Computed values

Compound, Space group, System, Functional, Remark, Result, measured
orthorhombic ordered Cd0.2Zn0.8Se0.8Te0.2, #44, -, r2SCAN, -, hole effective mass mh* harmonically averaged over directions 0.562 m0, -
triclinic ordered CdGe0.5Si0.5As0.5P1.5, #1, -, PBEsol, doubtful, average electron effective mass 0.10 m0, -
tetragonal molybdenum ruthenium rhodium silicide (MoRuRhSi), #139, -, RPA@r2SCAN, -, heat of formation -0.42 eV/atom, -
trigonal AlGeTe3, #162, -, r2SCAN+rVV10+SOC, -, volume 29.9 Å3/atom, -
ZrAuGa, P63mc, -, PBEsol, -, heat of formation -0.68 eV/atom, -
rhombohedral thallium indium chloride (TlInCl3), #146, -, SevenNet-0 (machine-learned potential), -, min. optical phonon freq. at Γ (imag. as negative) 24.71 1/cm, -
rhombohedral CdSnO3, -, "+2.4% biaxial strain parallel to (10-10), zero out-of-plane strain", RS-DDH, -, theoretical minimum direct energy gap 3.051 eV, "unstrained CdSnO3 (ilmenite, R-3): band gap = 3.07 eV"
monoclinic SbAsV2O8, #3, -, AK13, -, ⟨ε∞⟩ 3.873; n∞ (orientational average) 1.968, -
LaRu2GeP, I4mm, "+2% biaxial strain in the (001) plane, other dimensions held", SevenNet-0 (machine-learned potential), -, strain energy 14.45 meV/atom; mean in-plane stress (negative in compression) 5.984 GPa, -
tetragonal Ir-Pd-Ga compound Ir2PdGa3, #123, applied [100]–[001] shear of +3%, MACE-MPA-0 (machine-learned potential), -, min. optical phonon freq. at Γ (imag. as negative) 33.72 1/cm, -
Pb2Sn2SeS2Te, Pmmm, -, r2SCAN, -, heat of formation -0.46 eV/atom, -
cubic ordered ScSb0.75As0.25, #221, -, PBEsol, "doubtful: the k-mesh, or the interpolation on it, may be too coarse", direction-averaged CLTE at 300 K 11.74 ×10⁻⁶ K⁻¹; Grüneisen coefficient at a temperature of 300 K 1.584, -
LaIBr2, Cmc21, +1% uniaxial strain along [100], HSE06+D3(BJ), -, theoretical minimum direct energy gap 3.594 eV; strain energy 0.509 meV/atom; tension-positive uniaxial stress 0.495 GPa, -
orthorhombic MoSSe, #31, -, r2SCAN+rVV10, -, min. optical phonon freq. at Γ (imag. as negative) 23.30 1/cm, -
tetragonal SrFe2SiP, #107, -, r2SCAN, without LO-TO splitting, highest optical phonon frequency at Γ 430 1/cm, -
trigonal GaB2P2Sb, #156, -, PBEsol+D3, doubtful: the gap is so narrow that the bands may be crossed or inverted, theoretical band gap Eg 0.04 eV, -
monoclinic Zn2As2O7, #12, with the lattice vectors of Mn2As2O7, GW (G0W0@r2SCAN), -, theoretical band gap Eg 4.43 eV, -
TiRuAl2, F-43m, +1.2% biaxial strain in the (001) plane, MS2, -, theoretical minimum direct energy gap 0.463 eV, -
tetragonal ordered MgS0.8Te0.2, #119, (001) in-plane biaxial strain of -2%, HSE06, -, theoretical band gap Eg 2.35 eV, -
hexagonal yttrium niobium nitride (YNbN2), #194, "+4.5% biaxial strain parallel to (0001), zero out-of-plane strain", r2SCAN, -, mean nearest-neighbor separation 2.351 Å; shortest center-to-vertex distance in the Nb coordination polyhedron 2.332 Å; largest Nb–ligand distance in the first coordination shell 2.332 Å, -
rhombohedral indium gallium sulfide (InGa2S2), #160, -, LDA, -, average DOS within approximately ±0.2 eV of the Fermi level 0.267 states/eV per atom, -
tetragonal CuAl3As2S2, #115, -, HISS, -, theoretical minimum direct energy gap 2.687 eV, -
GaAl2N3, Imm2, -, r2SCAN, -, volume 10.7 Å3/atom, -
hexagonal zirconium gallium germanide (Zr6GaGe), #187, -, LDA, doubtful, average DOS within approximately ±0.2 eV of the Fermi level 0.643 states/eV per atom, -